formula	case	method	remark	distance between Se and its nearest neighbor La in the -1 charge state [Å]	displacement of Se from the lattice site in charge state -1 [Å]	distance between Se and its nearest neighbor La in the -2 charge state [Å]	displacement of Se from the lattice site in charge state -2 [Å]
A-type La2O3	Se substituting for O (Se_O), on the 1a site with 6 La + 6 O neighbours at a mean 2.94 Å	DD-RSH-CAM	this charge state isn't settled	2.90	0.00	2.89	0.00